Calculated properties

amorphous Al2O3 bearing OH, reconstructed and then loaded with 7.2 HF per square nanometre, recoil ejection of AlF2 from the surface, kick away from the surface along its normal, on AlF2 as a whole, 1 Al-O and 2 Al-F anchoring bonds, Al 1.99 Å below the topmost atom, 1.11 nm² cell, 0 K by DFT (r2SCAN) (remark: a learned potential made the glass) -> mean partial charge from Bader analysis on the oxygen attached to it before momentum transfer -1.64 e
amorphous HfO2 with 6.7 OH per nm², then modified (added HCl: 5.0 per nm²), recoil ejection of HfCl3 from the surface, kick along the outward normal to the entire HfCl3 group with the ligands it shares with neighbours, 4 Hf–O and 1 Cl–Hf surface bonds, Hf 1.85 Å beneath the top atom, cell area 1.19 nm², 0 K by DFT (r2SCAN) (remark: a learned potential made the glass) -> mean partial charge from Bader analysis on the oxygen attached to it before momentum transfer -1.30 e